First-principles data

We ran r²SCAN on BiGaGe [R-3m, rhombohedral] and found that its density of states within about 0.2 eV of the Fermi level is 0.135 states/eV per atom.
We ran PBEsol+SOC on Ru3W5 [Pm, monoclinic] and found that its density of states within about 0.2 eV of the Fermi level is 0.854 states/eV per atom.
When Al2As2GaP [Immm, orthorhombic] is calculated with PBEsol, the density of states within about 0.2 eV of the Fermi level is 0.409 states/eV per atom, the shear modulus (Hill average) is 36.06 GPa, the Young's modulus (Hill average) is 95.68 GPa, the Poisson's ratio (Hill average) is 0.327, the longitudinal speed of sound in a polycrystal is 5.403 km/s and the transverse speed of sound in a polycrystal is 2.742 km/s.
We ran PBEsol on Ni3YZn2 [P6/mmm, hexagonal] (cell parameters taken from YNi3Cu2) and found that its density of states within about 0.2 eV of the Fermi level is 0.529 states/eV per atom and its largest spin moment on one atom is 0.000 μB.
We ran PBEsol on ordered LiMg0.5Cd0.5 [Fm-3m, cubic] (cell parameters taken from Li2MgIn) and found that its density of states within about 0.2 eV of the Fermi level is 0.355 states/eV per atom, its mean Fermi velocity is 9.753 10⁵ m/s, its Drude plasma energy (mean over directions) is 7.157 eV and its resistivity times mean free path, ρλ (mean over directions) is 9.864 10⁻¹⁶ Ω m².
When AlZn3 [R-3m, rhombohedral] (cell parameters taken from Au3Al) is calculated with r²SCAN+SOC (remark: doubtful), the density of states within about 0.2 eV of the Fermi level is 0.312 states/eV per atom and the mean Fermi velocity is 10.94 10⁵ m/s.
We ran PBEsol+D3(BJ) on BaCa2LiSr [P4/mmm, tetragonal] (cell parameters taken from BaSrCa2Cu) and found that its density of states within about 0.2 eV of the Fermi level is 1.463 states/eV per atom.
We ran LDA on CS3Sc4 [I4/mmm, tetragonal] and found that its density of states within about 0.2 eV of the Fermi level is 0.376 states/eV per atom.
We ran HSE06 on Ag2CuW [P4/mmm, tetragonal] and found that its density of states within about 0.2 eV of the Fermi level is 0.440 states/eV per atom.
We ran PBEsol on CaP [C2/m] and found that its density of states within about 0.2 eV of the Fermi level is 0.155 states/eV per atom and its mean Fermi velocity is 3.832 10⁵ m/s.
We ran HSE06 on PtReTi2 [P4/mmm, tetragonal] and found that its density of states within about 0.2 eV of the Fermi level is 0.429 states/eV per atom and its mean Fermi velocity is 4.641 10⁵ m/s.
We ran LDA on NiTi2W [Fm-3m, cubic] (ε_[001] = +1.5%, uniaxial) and found that its density of states within about 0.2 eV of the Fermi level is 0.487 states/eV per atom, its mean Fermi velocity is 3.166 10⁵ m/s, its energy relative to the unstrained cell is 2.150 meV/atom and its uniaxial stress, positive in tension is 3.343 GPa.
We ran PBEsol+SOC on BaLaNiO4 [I4mm, tetragonal] and found that its density of states within about 0.2 eV of the Fermi level is 0.169 states/eV per atom.
We ran AM05 on Ti2ZnSn [P4/mmm] and found that its density of states within about 0.2 eV of the Fermi level is 1.013 states/eV per atom and its mean Fermi velocity is 2.636 10⁵ m/s.
When SbSc3Se2 [Immm, orthorhombic] (under 0.5 GPa pressure) is calculated with LDA, the density of states within about 0.2 eV of the Fermi level is 0.551 states/eV per atom.
When Si4TaV [Cm, monoclinic] is calculated with rev-vdW-DF2, the density of states within about 0.2 eV of the Fermi level is 0.587 states/eV per atom.
When BaCa2MgO [P4/mmm, tetragonal] is calculated with LDA, the density of states within about 0.2 eV of the Fermi level is 0.520 states/eV per atom.
When SrIr3B2 [P6/mmm] is calculated with OFR2, the density of states within about 0.2 eV of the Fermi level is 0.167 states/eV per atom.
We ran PBEsol on CNNbW [Pmn2_1, orthorhombic] and found that its density of states within about 0.2 eV of the Fermi level is 0.130 states/eV per atom.
When AlHfO6Sr2 [Fm-3m, cubic] is calculated with rMS-RPBEl, the density of states within about 0.2 eV of the Fermi level is 0.459 states/eV per atom.
We ran SCAN on CuRu2Ta [Fm-3m, cubic] and found that its density of states within about 0.2 eV of the Fermi level is 1.304 states/eV per atom and its mean Fermi velocity is 2.942 10⁵ m/s.
When Au3Pt [C2/m, monoclinic] ((001) biaxial strain, ε = +1.2%) is calculated with optB88-vdW, the density of states within about 0.2 eV of the Fermi level is 0.380 states/eV per atom and the mean Fermi velocity is 7.845 10⁵ m/s.
When lonsdaleite-type tin ((0001) biaxial strain, ε = -0.5%) is calculated with PBEsol+SOC, the density of states within about 0.2 eV of the Fermi level is 0.073 states/eV per atom.
We ran r²SCAN on Sc3C [R-3c] (on the lattice of Sc3O) and found that its density of states within about 0.2 eV of the Fermi level is 1.256 states/eV per atom.